{"formula": "trigonal FePtCo", "sg": "P3m1, #156", "xc": "EAM (force field)", "lowest Γ-point phonon frequency excluding acoustic modes (imaginary reported as negative) [cm⁻¹]": 75.56}
{"formula": "In2AlP2Sb", "sg": "Imm2", "xc": "PET-OMat-S (machine-learned potential)", "lowest Γ-point phonon frequency excluding acoustic modes (imaginary reported as negative) [cm⁻¹]": 53.19}
{"formula": "rock-salt ScN", "sg": "Fm-3m, #225", "case": "+3.38% shear strain between [110] and [001]", "xc": "r2SCAN meta-GGA", "lowest Γ-point phonon frequency excluding acoustic modes (imaginary reported as negative) [cm⁻¹]": 298.2}
{"formula": "1T-NiTe2", "sg": "P-3m1, #164", "case": "+0.75% biaxial strain in the (10-10) plane", "xc": "DFT-LDA", "lowest Γ-point phonon frequency excluding acoustic modes (imaginary reported as negative) [cm⁻¹]": 85.28}
{"formula": "tetragonal SiNbTa2O8", "sg": "P-4m2, #115", "xc": "PET-OMat-S (machine-learned potential)", "lowest Γ-point phonon frequency excluding acoustic modes (imaginary reported as negative) [cm⁻¹]": -199.3}
{"formula": "LiPdGa2", "sg": "Fm-3m", "case": "at 5 GPa", "xc": "DFT (PBEsol)", "lowest Γ-point phonon frequency excluding acoustic modes (imaginary reported as negative) [cm⁻¹]": 166.7}
{"formula": "B2 CoAl", "sg": "Pm-3m, #221", "case": "-0.5% biaxial strain in the (110) plane", "xc": "PET-MAD-S 1.6 (machine-learned potential)", "lowest Γ-point phonon frequency excluding acoustic modes (imaginary reported as negative) [cm⁻¹]": 355.1}
{"formula": "orthorhombic GeSiO4", "sg": "P21212, #18", "xc": "DFT (PBEsol)", "lowest Γ-point phonon frequency excluding acoustic modes (imaginary reported as negative) [cm⁻¹]": 234.0, "mean electronic dielectric constant ε_∞": 3.969, "static refractive index n(0) averaged over directions": 1.992}
{"formula": "Cd2ZrHfO6", "sg": "P4/mmm", "xc": "MACE-MPA-0 (machine-learned potential)", "lowest Γ-point phonon frequency excluding acoustic modes (imaginary reported as negative) [cm⁻¹]": -192.5}
{"formula": "trigonal GeSSe", "sg": "P3m1, #156", "case": "on the lattice of SnSSe", "xc": "optB88-vdW", "lowest Γ-point phonon frequency excluding acoustic modes (imaginary reported as negative) [cm⁻¹]": 95.41}
{"formula": "cubic Pb2SnTiO6", "sg": "Fm-3m, #225", "xc": "LDA+U", "lowest Γ-point phonon frequency excluding acoustic modes (imaginary reported as negative) [cm⁻¹]": -156.1}
{"formula": "hexagonal WP", "sg": "P-6m2, #187", "xc": "r2SCAN meta-GGA", "lowest Γ-point phonon frequency excluding acoustic modes (imaginary reported as negative) [cm⁻¹]": 395.1}
{"formula": "CdSb2", "sg": "P21/m", "xc": "PET-MAD-S 1.6 (machine-learned potential)", "lowest Γ-point phonon frequency excluding acoustic modes (imaginary reported as negative) [cm⁻¹]": 47.37}
{"formula": "orthorhombic Au2Se3", "sg": "Fdd2, #43", "xc": "DFT (PBE)", "lowest Γ-point phonon frequency excluding acoustic modes (imaginary reported as negative) [cm⁻¹]": 46.45}
{"formula": "orthorhombic CaCl2", "sg": "Pnnm", "experimental value": "refractive index 1.52 (at 589 nm, 298 K)", "xc": "DFT (PBE)", "lowest Γ-point phonon frequency excluding acoustic modes (imaginary reported as negative) [cm⁻¹]": 22.72, "mean electronic dielectric constant ε_∞": 2.741, "static refractive index n(0) averaged over directions": 1.656}
{"formula": "tetragonal Al2PAs", "sg": "P-4m2, #115", "xc": "PET-OMAD-S (machine-learned potential)", "lowest Γ-point phonon frequency excluding acoustic modes (imaginary reported as negative) [cm⁻¹]": 108.7}
{"formula": "tetragonal Ca2TlTaO6", "sg": "P4/mmm, #123", "xc": "r2SCAN+D3(BJ)", "lowest Γ-point phonon frequency excluding acoustic modes (imaginary reported as negative) [cm⁻¹]": -215.8}
{"formula": "monoclinic Sb4S3Se3", "sg": "Pm, #6", "xc": "PET-OMAD-S+D3(BJ) (machine-learned potential)", "lowest Γ-point phonon frequency excluding acoustic modes (imaginary reported as negative) [cm⁻¹]": 32.28}
{"formula": "rutile SnO2", "sg": "P42/mnm", "xc": "MACE-MPA-0+D3(BJ) (machine-learned potential)", "lowest Γ-point phonon frequency excluding acoustic modes (imaginary reported as negative) [cm⁻¹]": 99.12}
{"formula": "trigonal Mg2SiO4", "sg": "P-3m1, #164", "xc": "DFT (PBEsol)", "lowest Γ-point phonon frequency excluding acoustic modes (imaginary reported as negative) [cm⁻¹]": 145.2}
{"formula": "orthorhombic KNbWO6", "sg": "Imma, #74", "xc": "DFT (PBEsol)", "lowest Γ-point phonon frequency excluding acoustic modes (imaginary reported as negative) [cm⁻¹]": -136.1}
{"formula": "cubic Sn2AlBiO6", "sg": "Fm-3m, #225", "xc": "SevenNet-l3i5 (machine-learned potential)", "lowest Γ-point phonon frequency excluding acoustic modes (imaginary reported as negative) [cm⁻¹]": -219.6}
{"formula": "hexagonal NbC", "sg": "P63/mmc, #194", "xc": "DFT-LDA", "lowest Γ-point phonon frequency excluding acoustic modes (imaginary reported as negative) [cm⁻¹]": 244.5}
{"formula": "WMnB8", "sg": "P2/m", "xc": "SevenNet-l3i5 (machine-learned potential)", "lowest Γ-point phonon frequency excluding acoustic modes (imaginary reported as negative) [cm⁻¹]": 130.2}